A Si atom occupying a N lattice site in wurtzite AlN [P6₃mc] (total magnetization (μB): 3 for q = +2, 2 for q = +1) was studied in r2SCAN (remark: the spin is unsure; such values missed their lab check), where its emission FWHM at 0 K for electron capture in charge state +2 equals 0.50 eV.
A C atom (bonded to 2 C and S) of intact adsorbed PhSH on amorphous SiO₂ after drying, with 1.4 free OH/nm² and exposed, strained Si centers (θ = 0.69 nm⁻²) was studied in HSE06 ΔSCF on r2SCAN+rVV10 geometries (remark: its lab check passed, but had no case like this; one small patch, and a learned potential made the glass; the surface is metastable, as it has a lower form), where its binding energy Eb of the carbon 1s level with respect to the vacuum level of the surface without adsorbates (calibrated to one measured line) equals 291.81 eV.